Crystal, Symmetry, System, Theory, Remark, Result
ordered Sn0.25Si0.25Ge0.5, "P3m1, no. 156", at 3 GPa, MS2, -, density of states within about 0.2 eV of the Fermi level 0.052 states/eV per atom
Cd2Pb3S2Te3, R3m, -, DFT-LDA, without LO-TO splitting, highest zone-center phonon frequency 275 cm⁻¹
Al5Sb3Se3, Pmm2, -, r²SCAN+SOC, -, hole mass (harmonic mean over directions) 0.282 m_e
FeWV2Ta2, "P4mm, no. 99", -, r²SCAN, doubtful; without LO-TO splitting, highest zone-center phonon frequency 301 cm⁻¹
RuLaBa2O6, "P-1, no. 2", -0.5% biaxial strain in the (100) plane, rev-vdW-DF2, not the ground state, net magnetic moment 0.30 μB per atom
CsRb2AsF6, R3, on the lattice of CsRb2SbF6, CAM-B3LYP, -, lowest optical phonon at the zone centre (negative if imaginary) 53.74 cm⁻¹
PtSnNbS6, "P3m1, no. 156", -, rVV10, -, density of states within about 0.2 eV of the Fermi level 0.290 states/eV per atom; shear modulus (Hill average) 26.77 GPa; Young's modulus (Hill average) 67.07 GPa; elastic constant C11 146.9 GPa; elastic constant C12 40.67 GPa; elastic constant C13 19.79 GPa
BiSbTe2I2, "Pm, no. 6", -, r²SCAN+D3(BJ), -, density 6.197 g/cm³; mean distance to the nearest neighbour 3.052 Å; mean distance from Bi to its 6 nearest neighbours 3.145 Å; mean distance from Sb to its 6 nearest neighbours 3.114 Å